PBEsol on HSE06 geometries gives a Zn_Y center in cubic yttria (Ia-3) (charge -2, spin 1/2, on the Y site with 6 O at a mean 2.28 Å, about C1 symmetry, nucleus: Y with 6 O at 2.25 to 2.35 Å, 3.17 Å from the atom with the most spin) (remark: this charge is never the stable one; the isotropic part lacks core polarization) an isotropic ⁸⁹Y hyperfine coupling a of -21.5 MHz and an axial ⁸⁹Y hyperfine coupling b (A∥ = a + 2b) of -1.97 MHz.
r2SCAN on HSE06 geometries gives the Y_Hf–La_Hf complex in HZO (HfZrO4) (Pc) (polar orthorhombic phase, Hf and Zr in alternate (001) planes, charge -1, spin 1/2, about C1 symmetry, nucleus: Y with 8 O at 2.15 to 2.94 Å, part of the defect, 2.22 Å from the atom with the most spin) (remark: this charge is never the stable one; the isotropic part lacks core polarization) an isotropic ⁸⁹Y hyperfine coupling a of 6.35 MHz and an axial ⁸⁹Y hyperfine coupling b (A∥ = a + 2b) of -0.50 MHz.
PBEsol on HSE06 geometries gives C on O's site next to Y on Hf's site in monoclinic HfO2 (P21/c) (charge +2, spin 1/2, on the O site with 3 Hf at a mean 2.08 Å, about C1 symmetry, nucleus: Y with 6 O at 2.14 to 2.29 Å and 1 C at 2.66 Å, part of the defect, 2.66 Å from the atom with the most spin) (remark: the isotropic part lacks core polarization) an isotropic ⁸⁹Y hyperfine coupling a of 1.32 MHz and an axial ⁸⁹Y hyperfine coupling b (A∥ = a + 2b) of -0.25 MHz.
r2SCAN on HSE06 geometries predicts that the H_i–Y_Zr complex in monoclinic zirconium dioxide (P21/c) (charge -1, spin 1/2, about C1 symmetry, nucleus: Y with 7 O at 2.16 to 2.36 Å, part of the defect, 4.25 Å from the atom with the most spin) (remark: hardly checked against measurements for such a metal; this charge is never the stable one; the isotropic part lacks core polarization) has an isotropic ⁸⁹Y hyperfine coupling a of -0.02 MHz and an axial ⁸⁹Y hyperfine coupling b (A∥ = a + 2b) of -0.04 MHz.